First-principles data

crystal, system, theory, remark, activation energy of the vacancy hop relative to that of Zr itself (difference in barriers minus vacancy binding) [eV]
Pd on Zr's site in amorphous Ni50Zr50, mean over sites, DFT-r2SCAN, this method missed its lab check; a learned potential made the glass; only 1 site gave a value; sites were chosen for an easy hop of the host's atom, 0.58
substitutional In on the Zr site in amorphous Ni50Zr50, site average, PBEsol on r²SCAN geometries, the same calculation in r2SCAN missed its lab check; a learned potential made the glass; only 2 sites gave a value; sites were chosen for an easy hop of the host's atom, 0.06